Calculated properties

## Co1 Ge1 La1 (space group P4/nmm)
DFT (r2SCAN) results
net magnetization: 0.00 Bohr magnetons per atom

## KNaTiO3 (space group Cmcm)
hybrid DFT (HSE06) results
E_f: -2.53 eV/atom

## As3 Ga4 Se1 (space group I-42m)
r2SCAN+rVV10 results
E_f: -0.34 eV/atom

## cubic double perovskite Sr2AlSbO6
DFT (r2SCAN) results
elastic shear modulus: 118 GPa
elastic modulus: 290 GPa

## B4 Co4 Mg1 Sc1(21-2) surface (space group P21/m), spin-unpolarized
DFT (r2SCAN) results
surface energy: 2.20 J/m²

## CaGa (space group R-3m)
DFT (r2SCAN) results
E_f: -0.46 eV/atom

## C1 Hf2 Si1(21-30) surface (space group P63/mmc)
DFT (r2SCAN) results
surface energy: 2.14 J/m²

## Ag2 Sn3 Sr3(021) surface (space group Cmcm)
r2SCAN+rVV10 results
workfunction: 2.50 eV